r²SCAN run on BP in F-43m, no. 216, 90° Shockley partial, Burgers vector 1/6⟨112⟩, line along ⟨110⟩, glide plane (111), core structure: glide set, with the single-period reconstruction, dipole array with cores 16 Å apart (remark: not checked against measurements) finished: prelogarithmic factor Kb²/4π = 0.336 eV/Å, volume change per unit dislocation length, B/P core average = 0.7 Å³/Å
r²SCAN run on AlSb in F-43m, no. 216, 90° Shockley partial, Burgers vector 1/6⟨112⟩, line along ⟨110⟩, glide plane (111), core structure: glide set, with the single-period reconstruction, dipole array with cores 21 Å apart (remark: not checked against measurements) finished: prelogarithmic factor Kb²/4π = 0.138 eV/Å, volume change per unit dislocation length, Al/Sb core average = -0.6 Å³/Å
r²SCAN run on InN in P63mc, perfect basal screw dislocation, Burgers vector 1/3⟨11-20⟩, line along ⟨11-20⟩, core structure: shuffle set, in the middle of a six-membered ring, dipole array with cores 17 Å apart (remark: not checked against measurements) finished: prelogarithmic factor Kb²/4π = 0.335 eV/Å, excess volume per unit length of dislocation line = 0.0 Å³/Å